Computed values

| compound | symmetry | method | heat of formation [eV atom⁻¹] |
|---|---|---|---|
| YInN2 | R-3m, rhombohedral | PET-MAD-S 1.6 (machine-learned potential) | -1.01 |